m-HfO₂, C replacing O, Wyckoff position 4e, coordinated by 3 Hf and 1 O at an average distance of 2.19 Å
functional: DD-RSH-CAM
remark: an unsure finite-size correction
transition level above valence band (+6/+4): 3.04 eV
transition level below conduction band (+6/+4): 3.80 eV

reactant complex of the gas-phase oxidative addition Cu(hfac) + HI → CuH(hfac)I, singlet; hfac: hexafluoroacetylacetonate
functional: PBE0-D3(BJ)//ωB97X-D3(BJ)
remark: not checked against measurements
enthalpy at 298 K relative to the separated reactants: -83.4 kJ/mol

w-AlN, Pd replacing Al, spin-polarized, total moment 2 μB at charge state +1 and 3 μB at charge state 0
functional: HISS
remark: this method missed its lab check
transition level above valence band (+1/0): 1.36 eV
transition level below conduction band (+1/0): 5.26 eV

Cl substituted on the Al site at the Al₃Sc (L1₂) Σ3 (112)[11̄0] symmetric tilt boundary, solute coverage of 0.61 nm⁻²
functional: r²SCAN + Landauer transport
remark: this method missed its lab check on pure metals' clean boundaries; may not be converged
specific resistance added to the clean boundary's: 0.12 fΩ m²
specific resistance: 1.90 fΩ m²
mean electron reflection probability: 51.6 %
Landauer conductance per area: 0.2718 ×10¹⁵ S/m²

amorphous ternary oxide containing indium and zinc in a mole ratio of 1 to 5, O atom (bonded to 1 In and 3 Zn; 3.07 Å from the defect) at an O vacancy holding one H (charge +1; as H on metal; the missing O was bonded to 4 Zn; nearest metals Zn at 1.9 Å, Zn at 2.0 Å, Zn at 2.2 Å, Zn at 2.3 Å and Zn at 2.7 Å)
functional: LAK on r²SCAN geometries
remark: such values missed their lab check; a learned potential made the glass
quadrupole coupling C_Q of ¹⁷O: 1.07 MHz

[WO₂(C₂H₃O₂)(OH)(H₂O)₂]⁰(aq), octahedral, singlet, ligand bound by 1 carboxyl O; ligand, in any protonation state: acetate
functional: ωB97M-V/SMD//B3LYP-D4 with 12 explicit outer waters
total intrinsic atomic orbital charge on the outer waters: 0.14 e

amorphous ternary oxide containing gallium and zinc in a mole ratio of 2 to 1, O atom (bonded to 2 Ga and 1 Zn; 3.45 Å from the defect) at an O vacancy holding two H (charge +2; as one H on metal and a hydroxyl; the missing O was bonded to 2 Ga and 1 Zn; nearest metals Zn at 1.7 Å, Ga at 1.8 Å, Ga at 3.1 Å, Ga at 3.3 Å and Ga at 3.3 Å)
functional: LAK on r²SCAN geometries
remark: such values missed their lab check; a learned potential made the glass; includes a lasting rearrangement of the glass
quadrupole coupling C_Q of ¹⁷O: 5.20 MHz

amorphous 3:1:2 indium-gallium-zinc oxide, O atom (neighbours Zn at 1.95 Å (which has 4 O), Ga at 1.96 Å (5 O), Zn at 1.97 Å (4 O), Zn at 2.07 Å (4 O)), quenched sample no. 7, free of defects, convolved with a 1 eV broadening function, energies calibrated on the observed peak of ZnO
functional: r²SCAN with half a core hole
remark: not checked against measurements; a learned potential made the glass
peak cross-section of the O K-edge absorption (1st of 4 peaks): 1.35 Mb
peak cross-section of the O K-edge absorption (2nd of 4 peaks): 0.96 Mb
peak cross-section of the O K-edge absorption (3rd of 4 peaks): 0.66 Mb
peak cross-section of the O K-edge absorption (4th of 4 peaks): 0.50 Mb

ordered Ga₀.₅Al₀.₅Sb [P4̄m2, No. 115], Sn replacing Sb, atomically ordered alloy, each species in equilibrium with its pure elemental phase
functional: r²SCAN+rVV10 with HSE06 band edges
remark: not checked against measurements
formation energy with Fermi level in mid gap: 0.87 eV
most stable charge with Fermi level in mid gap: -1 e

a free-standing (-111) film of 6 cation layers cut from monoclinic (P21/c) Hf0.5Zr0.5O2, Hf and Zr in alternate planes, bare, doped with 2 Lu for Hf and 1 O vacancy per 44 Å² cell, dopants in the outermost cation layer
functional: r²SCAN+rVV10
remark: not checked against measurements
mean change on doping in the bond vectors of cation layer 1 (counted from the face near the dopants): 0.41 Å
mean change on doping in the bond vectors of cation layer 2 (counted from the face near the dopants): 0.07 Å
mean change on doping in the bond vectors of cation layer 3 (counted from the face near the dopants): 0.02 Å
mean change on doping in the bond vectors of cation layer 4 (counted from the face near the dopants): 0.01 Å
mean change on doping in the bond vectors of cation layer 5 (counted from the face near the dopants): 0.00 Å
mean change on doping in the bond vectors of cation layer 6 (counted from the face near the dopants): 0.00 Å

amorphous ternary oxide containing gallium and zinc in a mole ratio of 1 to 1, O atom (bonded to 3 Ga and 1 Zn at 1.89 to 2.15 Å), melt-quench model no. 8, without defects
functional: LAK on r²SCAN geometries
remark: such values missed their lab check; a learned potential made the glass
quadrupole coupling C_Q of ¹⁷O: -2.90 MHz

product complex of the gas-phase ligand exchange Rh(hfac)(CO)2 + SiH2Cl2 → RhH(CO)2 + SiHCl2OC(CF3)(CHC(CF3)(O)), singlet; hfac: hexafluoroacetylacetonate
functional: ωB97X-D3(BJ)
entropy at 298 K and 1 bar relative to the separated reactants: -172.7 J/(mol K)
total Hirshfeld charge on the first reactant's atoms: -0.08 e

Nb impurity at the (112̄2) symmetric tilt boundary with [11̄00] tilt axis in hexagonal close-packed Ru, one solute per 0.95 nm² of boundary area
functional: DFT (r2SCAN)
remark: not checked against measurements; the host has moments that may be an artifact
free-surface segregation energy from a substitutional site in bulk Ru (negative if bound) (solute at its most stable site on either fracture surface): -0.45 eV

Hf(HI)NI₃(a) → HfNI₃(a) + HI(a), HfN(100), Hf/N termination
functional: harmonic transition-state theory on RPBE//rev-vdW-DF2
remark: freeing the products takes more than this barrier; only an estimate, as no saddle converged; a reactant or product has no intact minimum
log10 of the forward rate constant in s⁻¹ (200 °C): 11.8
log10 of the forward rate constant in s⁻¹ (300 °C): 12.0
log10 of the forward rate constant in s⁻¹ (400 °C): 12.1

bare Cu(111), Si atom (bonded to 3 N and C) of intact adsorbed SiMe(NMe2)3, coverage 1.14 per nm²
functional: r²SCAN on r²SCAN+rVV10 geometries
remark: the hole is probably overscreened in this small cell
Bader charge of Si (with the core hole, counting its charge): 2.59 e
adsorbate's gain of Bader electrons with the core hole (which overstates the charge transfer): 0.43

bare wurtzite ZnO(10-10), reaction TiCl3* → TiCl2* + Cl* (further dissociation; following TiCl4 → TiCl3* + Cl*; the grafted Ti is bonded to two O of the surface), 1.34 nm² cell
functional: RPBE//r²SCAN+rVV10
remark: not checked against measurements
reaction energy: -0.58 eV
reaction energy (to the product, at the best site found): -0.99 eV